* clean TiN (100) facet, bis(N,N'-diisopropylacetamidinato)cobalt adsorbed, slab cell with a surface area of 1.78 nm²: rev-vdW-DF2//r²SCAN+rVV10 (remark: not checked against measurements; the adsorbed molecule has a nearly broken bond) energy change on adsorption of the intact molecule (negative if bound) -2.87 eV